Simulation summary

[r2SCAN-D4/SMD//B3LYP-D4 with 12 explicit outer waters] the aqueous equilibrium [V(H2O)6]³⁺ + C2H6O7P2²⁻ ⇌ [V(C2H6O7P2)(H2O)4]⁺ + 2 H2O, ligand, in any protonation state: 1-hydroxyethane-1,1-diphosphonate (remark: the same calculation in ωB97M-V/SMD missed its lab check; the method's mean absolute error on like measurements is 2.9 log units): log10 of the stability constant at 25 °C = 8.5